Relaxed structures from a DFT study of C on As's site at the As core of the 30° Shockley partial in BAs (F-43m)

They can include metastable forms and reference structures, such as a clean host or a free molecule. Learned potentials proposed many of the starting structures, and made any amorphous part.

The defect in the dipole's cell (As287B288C, charge +1), relaxed in r2SCAN:
576
Lattice="18.0959 -16.6167 0.8433 17.1672 16.6167 -0.6945 0 0 13.5337" pbc="T T T"
As 10.552 7.948 -0.267
B 12.527 8.634 -0.17
B 24.282 8.685 -0.213
B 14.56 3.088 -0.057
As 14.516 5.168 -0.115
As 20.4 5.187 -0.094
B 16.475 5.858 -0.093
B 22.343 5.892 -0.139
As 16.46 7.935 -0.107
As 22.332 7.963 -0.149
B 18.416 8.621 -0.103
As 12.546 10.72 -0.149
As 18.425 10.695 -0.08
B 14.522 11.398 -0.089
B 20.376 11.379 -0.1
As 18.505 2.415 -0.02
B 20.443 3.114 -0.047
As 20.41 13.45 -0.041
As 14.576 13.475 -0.019
B 16.552 14.167 0.003
As 16.654 -0.353 0.089
B 12.761 0.291 0.079
B 18.587 0.34 0.068
B 22.654 -2.407 0.225
As 10.855 -0.456 0.154
B 10.62 -2.618 0.284
As 24.711 -5.854 0.38
B 9.049 -4.946 0.406
C 9.042 -3.267 0.393
As 26.689 -3.018 0.422
As 7.131 -5.869 0.497
B 26.683 -5.131 0.472
B 5.181 -2.493 0.603
As 5.236 -0.391 0.74
B 28.709 -2.373 0.772
B 3.354 0.345 0.826
As 34.78 -0.355 0.97
B 32.861 0.353 1.019
As 3.555 2.428 1.009
B 5.562 3.095 1.082
As 28.855 -0.294 1.157
As 5.6 5.179 1.159
B 29.115 3.191 1.297
As 29.137 5.244 1.325
B 7.582 5.851 1.321
B 25.254 5.926 1.442
As 25.241 7.978 1.445
B 9.566 8.659 1.39
As 9.645 2.354 1.5
As 27.182 2.526 1.488
As 11.561 5.165 1.494
As 23.323 5.202 1.539
As 13.514 7.943 1.538
As 21.433 2.424 1.645
B 11.6 3.084 1.565
B 23.361 3.133 1.582
As 17.465 5.173 1.608
B 13.524 5.862 1.557
B 19.414 5.865 1.597
As 19.396 7.934 1.584
B 15.479 8.628 1.58
B 21.343 8.625 1.553
As 15.495 10.706 1.605
As 21.345 10.686 1.572
B 17.457 11.392 1.621
As 8.122 -0.625 1.707
B 21.531 0.35 1.729
As 15.565 2.407 1.66
B 17.512 3.1 1.659
As 17.505 13.467 1.686
B 19.463 14.158 1.672
B 17.754 -13.475 1.845
B 8.229 -2.694 1.803
As 13.727 -0.37 1.8
As 19.596 -0.348 1.761
As 25.398 -0.294 1.752
B 9.899 0.306 1.805
B 15.662 0.334 1.769
As 15.796 -14.171 1.858
As 17.801 -11.401 1.911
B 19.764 -10.715 1.926
B 15.865 -7.944 1.948
As 15.845 -5.874 1.935
B 17.794 -5.186 1.924
As 11.836 -3.153 1.923
As 17.742 -3.113 1.873
B 13.784 -2.44 1.867
B 19.691 -2.422 1.871
B 13.915 -10.695 1.96
As 13.917 -8.631 1.979
As 19.781 -8.638 1.952
B 21.746 -7.952 1.994
As 9.988 -5.856 2.047
As 21.738 -5.872 1.976
B 11.938 -5.208 2
B 23.701 -5.174 2.037
As 23.667 -3.093 1.966
B 25.62 -2.357 2.022
As 25.695 -8.664 2.14
B 10.01 -7.928 2.057
As 27.678 -5.855 2.207
B 6.117 -5.253 2.201
As 6.202 -3.211 2.201
B 27.167 0.573 2.175
B 29.664 -5.193 2.374
B 6.372 0.277 2.4
As 29.709 -3.111 2.451
B 31.712 -2.439 2.523
As 2.392 -0.364 2.498
B 0.472 0.348 2.549
As 31.906 -0.353 2.695
B 30.027 0.352 2.779
As 6.569 2.361 2.765
As 30.082 2.458 2.931
B 28.165 5.942 3.031
B 8.58 3.023 3.093
B 26.21 3.292 3.139
As 8.578 5.134 3.058
As 26.206 5.299 3.131
As 10.553 7.95 3.117
B 10.553 5.85 3.151
B 22.343 5.877 3.243
As 22.322 7.941 3.232
B 12.526 8.636 3.215
B 24.267 8.635 3.169
As 12.543 10.724 3.238
As 12.614 2.398 3.305
As 24.326 2.461 3.278
B 14.567 3.099 3.329
B 20.448 3.107 3.335
As 14.52 5.175 3.269
As 20.401 5.179 3.288
B 16.478 5.863 3.29
As 16.463 7.939 3.275
B 18.42 8.626 3.279
As 18.431 10.7 3.302
B 14.52 11.399 3.299
B 20.387 11.385 3.279
As 20.445 13.457 3.323
B 18.607 0.34 3.445
B 24.362 0.37 3.39
As 18.509 2.413 3.361
As 14.569 13.478 3.373
B 16.543 14.167 3.393
As 18.708 -14.177 3.528
B 20.684 -13.482 3.549
B 16.742 -2.426 3.547
As 16.67 -0.353 3.465
As 22.475 -0.336 3.459
B 12.732 0.327 3.483
B 14.85 -13.463 3.575
As 14.882 -11.393 3.632
As 20.737 -11.407 3.619
B 16.832 -10.707 3.612
As 16.842 -8.634 3.636
B 18.798 -7.948 3.639
As 18.782 -5.873 3.626
B 14.862 -5.19 3.627
B 20.738 -5.186 3.647
As 14.795 -3.121 3.568
As 20.69 -3.112 3.589
B 10.923 -2.469 3.645
B 22.64 -2.407 3.611
As 10.802 -0.4 3.553
B 22.714 -10.729 3.68
As 10.993 -8.62 3.733
As 22.735 -8.643 3.702
B 12.943 -7.946 3.682
As 12.924 -5.886 3.671
As 9.014 -3.176 3.711
B 24.708 -7.953 3.798
As 24.713 -5.856 3.763
B 9.036 -5.232 3.786
As 26.703 -3.032 3.799
As 7.092 -5.926 3.873
B 26.689 -5.138 3.852
B 5.25 -2.486 3.958
B 27.229 0.568 4.002
B 28.737 -2.39 4.135
As 5.358 -0.4 4.09
B 3.426 0.336 4.177
As 34.755 -0.355 4.378
As 28.988 -0.316 4.419
B 32.83 0.353 4.432
As 3.568 2.423 4.382
B 5.567 3.095 4.45
As 5.603 5.181 4.534
B 29.133 3.201 4.644
As 27.213 2.518 4.719
As 29.143 5.25 4.696
B 7.584 5.851 4.702
B 9.566 8.661 4.775
As 9.622 2.352 4.889
As 11.556 5.164 4.88
As 23.318 5.199 4.932
B 13.524 5.861 4.941
B 25.251 5.92 4.855
As 13.515 7.942 4.921
As 25.238 7.968 4.852
B 21.342 8.62 4.936
As 25.524 -0.279 5.012
As 15.573 2.412 5.041
As 21.428 2.422 5.038
B 11.593 3.08 4.95
B 17.517 3.103 5.041
B 23.354 3.131 4.974
As 17.467 5.176 4.99
B 19.415 5.864 4.979
As 19.395 7.934 4.967
B 15.482 8.627 4.963
As 15.499 10.705 4.987
As 21.342 10.683 4.957
B 17.463 11.391 5.002
B 19.483 14.16 5.045
B 15.682 0.339 5.141
B 21.51 0.348 5.137
As 17.518 13.467 5.061
As 15.789 -14.171 5.25
B 17.749 -13.474 5.234
As 13.758 -0.362 5.168
As 19.583 -0.349 5.163
B 9.798 0.298 5.247
As 17.799 -11.4 5.296
B 13.919 -10.693 5.34
B 19.762 -10.713 5.311
As 19.781 -8.635 5.336
B 15.865 -7.943 5.331
As 15.846 -5.873 5.319
B 17.794 -5.186 5.309
As 11.908 -3.144 5.326
As 17.738 -3.114 5.256
As 23.679 -3.081 5.344
B 13.833 -2.435 5.265
B 19.686 -2.423 5.256
As 13.919 -8.631 5.362
B 21.747 -7.949 5.378
As 10.013 -5.925 5.447
As 21.741 -5.867 5.358
B 11.947 -5.211 5.371
B 23.707 -5.167 5.418
B 25.645 -2.344 5.385
As 25.696 -8.663 5.523
B 10.023 -7.972 5.451
B 8.05 -2.564 5.511
As 27.675 -5.853 5.594
B 6.118 -5.259 5.595
As 6.126 -3.21 5.64
B 29.658 -5.187 5.764
As 29.697 -3.101 5.847
B 6.238 0.332 5.847
B 31.694 -2.432 5.915
As 8.038 -0.564 5.906
As 2.426 -0.363 5.858
B 0.505 0.349 5.913
As 31.81 -0.339 6.111
B 29.857 0.387 6.202
As 6.533 2.394 6.162
As 30.032 2.473 6.322
As 8.574 5.138 6.444
B 28.175 5.916 6.419
B 8.569 3.031 6.483
B 26.27 3.121 6.512
As 26.241 5.204 6.51
B 10.551 5.851 6.535
As 10.553 7.95 6.5
B 22.336 5.877 6.628
As 22.318 7.94 6.618
B 12.528 8.635 6.597
B 24.259 8.641 6.554
As 12.547 10.721 6.618
B 24.511 0.381 6.739
As 12.625 2.402 6.685
As 18.505 2.414 6.747
As 24.348 2.442 6.654
B 14.575 3.104 6.711
B 20.441 3.109 6.72
As 14.524 5.178 6.652
As 20.396 5.18 6.673
B 16.48 5.865 6.674
As 16.464 7.939 6.66
B 18.42 8.625 6.664
As 18.429 10.698 6.687
B 14.524 11.399 6.678
B 20.382 11.382 6.667
As 14.581 13.476 6.749
As 20.416 13.455 6.724
As 22.555 -0.337 6.82
B 12.796 0.331 6.846
B 18.589 0.34 6.835
B 16.561 14.167 6.771
As 18.719 -14.176 6.906
B 20.692 -13.482 6.926
B 16.751 -2.426 6.939
As 10.903 -0.388 6.92
As 16.657 -0.353 6.856
B 14.827 -13.47 6.963
As 14.872 -11.396 7.018
As 20.74 -11.407 6.999
B 16.827 -10.709 6.996
As 16.841 -8.634 7.02
B 18.797 -7.948 7.023
As 18.784 -5.872 7.009
B 14.863 -5.191 7.012
B 20.742 -5.184 7.03
As 14.815 -3.12 6.965
As 20.694 -3.108 6.97
B 10.94 -2.473 7.024
B 22.652 -2.408 6.991
B 22.716 -10.73 7.061
As 10.996 -8.645 7.13
As 22.736 -8.643 7.084
B 12.941 -7.952 7.066
As 12.922 -5.888 7.057
As 24.711 -5.854 7.147
B 24.708 -7.953 7.181
B 9.054 -5.297 7.167
B 26.683 -5.131 7.238
As 9.053 -3.277 7.16
As 26.688 -3.017 7.188
As 7.092 -5.932 7.263
B 5.189 -2.475 7.371
B 28.709 -2.373 7.539
As 5.235 -0.373 7.506
B 3.35 0.35 7.592
As 34.783 -0.354 7.737
B 32.863 0.353 7.786
As 3.552 2.433 7.775
B 5.555 3.109 7.849
As 28.855 -0.293 7.924
As 5.597 5.188 7.925
B 29.115 3.193 8.067
As 29.136 5.246 8.098
B 7.582 5.854 8.088
B 25.252 5.918 8.211
As 25.238 7.966 8.219
B 9.566 8.66 8.157
As 9.647 2.362 8.268
As 27.181 2.526 8.256
B 11.605 3.089 8.333
B 23.36 3.129 8.35
As 11.562 5.169 8.262
As 23.321 5.197 8.307
B 13.526 5.865 8.324
As 13.516 7.945 8.305
B 15.481 8.63 8.347
B 21.344 8.622 8.322
As 21.346 10.686 8.342
As 15.569 2.411 8.429
As 21.432 2.422 8.413
B 17.515 3.102 8.427
As 17.467 5.175 8.376
B 19.415 5.865 8.365
As 19.396 7.935 8.352
As 15.497 10.708 8.372
B 17.461 11.393 8.389
B 19.48 14.16 8.45
As 8.097 -0.569 8.516
As 19.595 -0.349 8.53
As 25.398 -0.293 8.519
B 15.671 0.338 8.539
B 21.53 0.349 8.497
As 17.515 13.468 8.457
As 15.796 -14.171 8.625
B 17.754 -13.475 8.612
As 17.741 -3.114 8.645
B 19.69 -2.422 8.64
As 13.74 -0.363 8.573
B 9.905 0.31 8.581
As 17.801 -11.401 8.677
B 13.915 -10.696 8.728
B 19.764 -10.715 8.693
As 13.917 -8.632 8.748
As 19.781 -8.637 8.719
B 15.865 -7.944 8.716
As 15.847 -5.874 8.704
As 21.738 -5.872 8.742
B 17.795 -5.186 8.692
As 11.906 -3.144 8.722
As 23.666 -3.093 8.733
B 13.831 -2.436 8.655
B 10.023 -7.972 8.846
B 21.746 -7.953 8.761
B 11.944 -5.211 8.758
B 23.701 -5.174 8.804
B 25.62 -2.357 8.789
As 25.695 -8.662 8.907
As 10.011 -5.924 8.854
B 8.079 -2.57 8.878
B 27.167 0.573 8.943
As 27.679 -5.855 8.974
B 6.124 -5.253 8.981
As 6.143 -3.201 9.021
B 29.665 -5.193 9.141
As 29.71 -3.111 9.217
B 6.352 0.316 9.177
B 31.714 -2.439 9.289
As 2.397 -0.362 9.269
B 0.475 0.348 9.317
As 31.907 -0.353 9.462
B 30.027 0.352 9.547
As 6.557 2.383 9.534
As 30.083 2.457 9.699
As 8.578 5.136 9.825
B 28.165 5.942 9.812
B 8.577 3.026 9.863
B 26.21 3.292 9.909
As 26.206 5.299 9.903
B 10.552 5.851 9.919
As 10.553 7.95 9.884
B 24.267 8.635 9.939
As 24.326 2.461 10.046
As 14.52 5.174 10.037
B 22.343 5.877 10.011
As 16.463 7.939 10.043
As 22.322 7.941 10.002
B 12.526 8.636 9.982
B 18.42 8.626 10.048
As 12.544 10.724 10.004
As 12.612 2.396 10.074
As 18.509 2.413 10.13
B 14.566 3.098 10.097
B 20.448 3.107 10.103
As 20.401 5.179 10.056
B 16.477 5.863 10.058
As 18.433 10.701 10.07
B 14.52 11.399 10.065
B 20.389 11.386 10.052
As 14.57 13.477 10.139
As 20.452 13.458 10.118
As 16.671 -0.353 10.237
As 22.476 -0.336 10.227
B 18.608 0.339 10.215
B 24.362 0.37 10.158
B 16.545 14.167 10.16
As 18.709 -14.177 10.295
B 14.851 -13.463 10.342
B 20.684 -13.481 10.318
B 16.744 -2.426 10.327
As 10.8 -0.404 10.331
B 12.731 0.325 10.252
As 14.882 -11.393 10.401
As 20.737 -11.406 10.387
B 16.833 -10.707 10.379
B 22.713 -10.728 10.449
As 16.843 -8.634 10.404
B 18.798 -7.948 10.407
As 12.925 -5.885 10.442
As 18.783 -5.874 10.394
B 14.864 -5.191 10.395
B 20.739 -5.187 10.415
As 14.799 -3.122 10.36
As 20.691 -3.113 10.357
B 10.921 -2.473 10.415
B 22.64 -2.407 10.379
As 10.994 -8.621 10.528
As 22.735 -8.642 10.47
B 12.942 -7.945 10.451
As 24.713 -5.855 10.53
B 24.708 -7.953 10.565
B 9.035 -5.232 10.558
B 26.689 -5.138 10.619
As 9.015 -3.175 10.625
As 26.703 -3.032 10.565
As 7.092 -5.926 10.654
B 5.262 -2.483 10.778
B 27.229 0.568 10.769
B 28.738 -2.391 10.901
As 5.361 -0.398 10.87
B 3.428 0.335 10.95
As 34.756 -0.355 11.146
As 28.988 -0.317 11.186
B 32.831 0.353 11.199
As 3.568 2.423 11.152
B 5.565 3.095 11.226
As 5.603 5.18 11.306
B 29.134 3.199 11.414
As 27.213 2.518 11.488
As 29.144 5.248 11.469
B 7.584 5.851 11.47
B 9.565 8.661 11.543
As 11.553 5.158 11.647
B 25.252 5.929 11.625
As 25.241 7.981 11.625
As 9.614 2.342 11.656
B 11.584 3.072 11.717
B 23.355 3.135 11.742
As 23.32 5.204 11.7
B 13.52 5.857 11.708
B 19.414 5.864 11.747
As 13.513 7.939 11.688
As 19.395 7.933 11.735
B 15.479 8.625 11.73
B 21.341 8.622 11.705
As 21.342 10.682 11.727
As 25.525 -0.279 11.78
As 15.568 2.407 11.81
As 21.429 2.424 11.805
B 17.514 3.101 11.809
As 17.466 5.173 11.758
As 15.497 10.703 11.754
B 17.46 11.39 11.77
As 17.512 13.466 11.831
B 19.473 14.158 11.821
As 13.747 -0.371 11.94
As 19.584 -0.349 11.932
B 15.675 0.333 11.91
B 21.511 0.349 11.905
As 15.789 -14.171 12.017
B 17.75 -13.475 12.002
As 17.741 -3.114 12.029
B 19.688 -2.422 12.026
B 9.784 0.287 12.022
As 17.799 -11.401 12.063
B 13.919 -10.691 12.108
B 19.762 -10.713 12.079
As 13.919 -8.628 12.131
As 19.781 -8.635 12.104
B 15.866 -7.943 12.1
B 21.747 -7.949 12.146
As 15.845 -5.874 12.089
As 21.742 -5.867 12.126
B 11.939 -5.208 12.13
B 17.793 -5.186 12.077
As 11.842 -3.151 12.134
As 23.68 -3.081 12.111
B 13.792 -2.44 12.052
B 10.01 -7.928 12.241
B 23.708 -5.167 12.185
B 25.646 -2.345 12.152
As 25.696 -8.664 12.29
As 9.993 -5.857 12.255
As 27.675 -5.853 12.361
B 6.11 -5.259 12.374
B 29.658 -5.188 12.53
As 6.183 -3.22 12.455
As 29.696 -3.101 12.613
B 8.197 -2.695 12.597
As 2.424 -0.365 12.628
B 6.256 0.301 12.621
B 31.693 -2.432 12.681
As 8.056 -0.619 12.712
B 0.504 0.349 12.681
As 31.81 -0.34 12.877
As 6.541 2.374 12.93
B 29.857 0.385 12.969
As 30.033 2.47 13.089
As 8.573 5.134 13.211
B 28.172 5.924 13.186
B 8.569 3.027 13.251
B 26.271 3.123 13.279
As 26.241 5.208 13.277
B 10.55 5.849 13.302
As 24.349 2.444 13.421
B 24.512 0.382 13.506
As 12.605 2.376 13.452
As 22.557 -0.336 13.587
As 18.719 -14.177 13.674
B 14.827 -13.47 13.73
B 20.693 -13.484 13.695
As 14.8 -3.12 13.733
As 20.698 -3.108 13.738
B 16.743 -2.426 13.706
As 14.873 -11.396 13.785
As 20.741 -11.408 13.767
B 16.828 -10.71 13.763
B 22.717 -10.732 13.831
As 16.842 -8.635 13.787
B 12.939 -7.946 13.834
B 18.798 -7.948 13.791
As 12.914 -5.882 13.824
As 18.784 -5.872 13.776
B 14.857 -5.191 13.779
B 20.742 -5.184 13.797
As 10.991 -8.631 13.897
As 22.736 -8.645 13.852
B 24.708 -7.954 13.948
